Calculated properties

first TS of Hf-O cleavage (HfO$_{2}$ cluster model Hf(OH)$_{3}$-OHf(OH)$_{3}$, etching species F⁻, aqueous), 4 further explicit waters, etchant at 1 mol/L, a path on which the metal first binds the new group; at this point: Hf-F forms / ωB97M-V/SMD//B3LYP-D4 / Hf-O Wiberg bond order (bond to the leaving group): 0.49 / intrinsic atomic orbital charge on the central Hf: 1.71 e / intrinsic atomic orbital charge on the leaving O: -0.82 e / Hf-F Wiberg bond order (forming bond): 0.12
TS2 (Hf(OH)$_{3}$-OHf(OH)$_{3}$ + H$_{3}$PO$_{4}$, Hf–O cleavage, HfO$_{2}$ cluster model, aq.), 2 further explicit waters, etchant at 1 mol/L, a path on which the metal first binds the new group; at this point: H transfer / ωB97M-V/SMD//B3LYP-D4 / Hf-O Wiberg bond order (bond to the leaving group): 0.82 / intrinsic atomic orbital charge on the central Hf: 1.73 e / intrinsic atomic orbital charge on the leaving O: -0.83 e
the first transition state in the aqueous cleavage of the Hf-O bond of Hf(OH)F2-OHf(OH)3 (a cluster model of HfO2) by H2O2 (keeping its O-O bond), 3 further explicit waters, etchant at 1 mol/L, a path on which the metal first binds the new group; at this point: Hf-O forms / ωB97M-V/SMD//B3LYP-D4 / Hf-O Wiberg bond order (bond to the leaving group): 0.54 / intrinsic atomic orbital charge on the central Hf: 1.90 e / intrinsic atomic orbital charge on the leaving O: -0.81 e / Hf-O Wiberg bond order (forming bond): 0.09